{"compound": "Nb3N3Br2F", "space_group": "Pmmn", "method": "r2SCAN+rVV10", "mass density [g/cm³]": 4.83, "energy relative to competing phases [meV atom⁻¹]": 75, "cohesive energy (E_coh) [eV/atom]": 5.72, "total DOS at the Fermi energy [per eV per atom]": 0.26}
{"compound": "Mg4PdO5", "space_group": "C2/m", "method": "GGA-PBE", "mass density [g/cm³]": 4.65, "energy relative to competing phases [meV atom⁻¹]": 79, "cohesive energy (E_coh) [eV/atom]": 4.69}
{"compound": "Zr2Al", "space_group": "Cmmm", "method": "r²SCAN", "mass density [g/cm³]": 5.64, "energy relative to competing phases [meV atom⁻¹]": 41, "cohesive energy (E_coh) [eV/atom]": 5.35, "total DOS at the Fermi energy [per eV per atom]": 0.94, "experiment": "Zr2Al (phase not stated): density = 5.654 g/cm³ (X-ray density)"}
{"compound": "KSrCuMoO6", "space_group": "F-43m", "method": "r²SCAN", "mass density [g/cm³]": 5.38, "cohesive energy (E_coh) [eV/atom]": 4.91}
{"compound": "TlPb2Bi", "space_group": "I-4m2", "method": "r²SCAN", "mass density [g/cm³]": 10.96, "cohesive energy (E_coh) [eV/atom]": 2.49, "total DOS at the Fermi energy [per eV per atom]": 0.47}
{"compound": "FeN3O3Cl", "space_group": "P6_3mc", "method": "r2SCAN+rVV10", "mass density [g/cm³]": 2.37, "energy relative to competing phases [meV atom⁻¹]": 342, "cohesive energy (E_coh) [eV/atom]": 3.96}
{"compound": "CrTi3O6", "space_group": "P1", "method": "r2SCAN+U", "mass density [g/cm³]": 4.60}
{"compound": "CsAgCd3S4", "space_group": "R3m", "method": "r²SCAN", "mass density [g/cm³]": 4.93, "energy relative to competing phases [meV atom⁻¹]": 39, "cohesive energy (E_coh) [eV/atom]": 2.85}
{"compound": "CaThB2N4", "space_group": "R32", "method": "r2SCAN+rVV10", "mass density [g/cm³]": 6.15, "energy relative to competing phases [meV atom⁻¹]": -7, "cohesive energy (E_coh) [eV/atom]": 6.60}
{"compound": "EuZrS3", "space_group": "Pnma", "method": "r²SCAN", "mass density [g/cm³]": 5.09, "energy relative to competing phases [meV atom⁻¹]": -14, "cohesive energy (E_coh) [eV/atom]": 5.44, "total DOS at the Fermi energy [per eV per atom]": 0.45}
{"compound": "Na2Mn3O6", "space_group": "C2/m", "method": "r2SCAN+U", "mass density [g/cm³]": 4.16}
{"compound": "TiCrH4", "space_group": "P4/mmm", "method": "r²SCAN", "mass density [g/cm³]": 4.13, "energy relative to competing phases [meV atom⁻¹]": -3, "cohesive energy (E_coh) [eV/atom]": 3.20, "total DOS at the Fermi energy [per eV per atom]": 0.24}
{"compound": "Pa3P4", "space_group": "I-43d", "method": "r²SCAN", "mass density [g/cm³]": 9.52, "cohesive energy (E_coh) [eV/atom]": 6.03, "total DOS at the Fermi energy [per eV per atom]": 1.369}
{"compound": "manganese monouranate", "space_group": "Imma", "method": "GGA-PBE", "mass density [g/cm³]": 7.59, "energy relative to competing phases [meV atom⁻¹]": 24, "cohesive energy (E_coh) [eV/atom]": 6.32, "total DOS at the Fermi energy [per eV per atom]": 0.20, "experiment": "density = 7.57 g/cm³ (X-ray density)"}
{"compound": "Li2BaPbF6", "space_group": "Fm-3m", "method": "r²SCAN", "mass density [g/cm³]": 6.49, "energy relative to competing phases [meV atom⁻¹]": 16, "cohesive energy (E_coh) [eV/atom]": 4.61}
{"compound": "Cs2AgRhCl6", "space_group": "Fm-3m", "method": "r2SCAN+rVV10", "mass density [g/cm³]": 4.45, "energy relative to competing phases [meV atom⁻¹]": -14, "cohesive energy (E_coh) [eV/atom]": 3.36}